First-principles data

a free-standing (001) film of 6 cation layers cut from monoclinic (P21/c) ZrO2 (2×1 cell, bare, doped with 1 N for O and 1 F for O per 54 Å² cell, dopants in the second cation layer) was studied in LDA on r2SCAN+rVV10 geometries (remark: the same calculation in r2SCAN+rVV10 missed its lab check), where its segregation energy E_seg relative to the slab center (negative = favorable) equals -0.037 eV per N.
Within LDA on r2SCAN+rVV10 geometries, an unsupported (-111) nanosheet comprising 6 cationic layers of m-Hf0.5Zr0.5O2 (P21/c) (Hf and Zr in alternate planes, bare, doped with 1 N for O and 1 F for O per 44 Å² cell, dopants in the second cation layer) (remark: the same calculation in r2SCAN+rVV10 missed its lab check) is found to have a segregation energy E_seg relative to the slab center (negative = favorable) of -0.144 eV per N.